First-principles data

With rev-vdW-DF2//r2SCAN+rVV10, we obtain for the reaction Ru(tmm)(CO)3 → Ru(tmm)(CO)2* + CO (Ru(tmm)(CO)3 = tricarbonyl(trimethylenemethane)ruthenium) on methylated amorphous SiO2 (a model of SiOCH), with 2.8 Si-CH3 and 1.4 OH per nm² (1.45 nm² cell) (remark: r2SCAN+rVV10 missed its lab check on barriers; one patch of a glass that a learned potential made; the slab may have a lower form) an activation barrier (from the adsorbed state) of 1.76 eV and a transition-state energy (relative to the separated reactants) of 1.21 eV. Calculations on ring-C6 adsorbed on Mo(110) (ring-C6: a ring of bare carbon atoms) with rev-vdW-DF2 yield a shortest bond from adsorbate C to surface Mo of 2.19 Å and a C-C bond length within the adsorbate of 1.46 Å. With r2SCAN+rVV10 with HSE06 band edges, we obtain for a substitutional boron impurity at the selenium site (B_Se) in 2H-molybdenum(IV) selenide (atoms exchanged with reservoirs of the pure elements) (remark: not checked against measurements) a formation energy with Fermi level in mid gap of 3.12 eV and a most stable charge with Fermi level in mid gap of -1 e. Calculations on thermal ALD of IrSi on Si-terminated IrSi(011) (axes b < a < c) from Ir(acac)(CO)2, then SiH4, then H2 (doses: 10 Pa for 2 s then 100 Pa for 10 s then 100 Pa for 10 s, with 5 s purges, acac: acetylacetonate) with a mean-field microkinetic model on r2SCAN+rVV10//rev-vdW-DF2 (worse than guessing on published processes) (remark: this model missed its lab check; growth from the precursor alone may be false; the precursor already loosens a ligand as it lands; the model has no sink for the precursor's carbon, so any that stays limits growth; saturation is unsure, as dense layers rebuild the surface; no growth of IrSi, with solid SiO2 favoured; that may be false, as this functional puts deposition too far uphill) yield a net Ir growth per cycle (200 °C) of 0.00 atoms/nm² and a net Si growth per cycle (200 °C) of 0.00 atoms/nm². With r2SCAN+rVV10, we obtain for the etch step (*Ge)2(*SiH)Ge(OH) + H2O(g) → (*Ge)2Ge(OH)2 + *SiH2 (H2O breaking the Ge-Si dimer bond) on H-terminated Si₀.₅Ge₀.₅(100)-(2×1) surface with one H per dimer atom (periodic surface cell, 1.22 nm² in area) (remark: one random arrangement of the alloy) a zero-point correction to the activation barrier (from the adsorbed state) of -0.03 eV, a zero-point correction to the transition-state energy (relative to the separated reactants) of 0.05 eV, a zero-point correction to the adsorption energy before reaction of 0.08 eV and a zero-point correction to the reaction energy (from the separated reactants to the product) of 0.00 eV. Calculations on an O atom (in OH; bonded to H, and to Si of the surface) of reacted acetic acid (split into C2H3O (on Ni and Si) and OH (on Si)) on clean NiSi(010) surface (indexed in Pnma with b as the shortest axis) (adsorbate coverage of 0.89 per nm²) with PBEsol ΔSCF on r2SCAN+rVV10 geometries (remark: not checked against measurements; the thin slab distorts; the surface is metastable, as it has a lower form; other products may be lower) yield a core-level O 1s binding-energy shift (relative to O bonded to H and C in gaseous AcOH, after adding the adsorbate-free surface's work function) of -4.03 eV. With scalar-relativistic Hartree-Fock, we obtain for a single gas-phase pair of neutral Kr and Nb atoms (lowest state found, E(AB) − E(A) − E(B)) (remark: not checked against measurements) an interaction energy (2.2 Å apart) of 2.566 eV, an interaction energy (2.4 Å apart) of 1.256 eV, an interaction energy (2.6 Å apart) of 0.646 eV and an interaction energy (2.8 Å apart) of 0.365 eV. With ωB97M-V//r2SCAN+rVV10, we obtain for the reaction Ga(OCH3)2* + F* → Ga vacancy + GaF(OCH3)2(g) at a top Ga atom (originally bonded to 3 F and 2 O) on fluorinated β-Ga₂O₃(010) with 11.6 F/nm² (periodic surface cell, 1.37 nm² in area) (remark: not checked against measurements; the surface is metastable, as it has a lower form) a desorption energy of the etch product of 5.70 eV.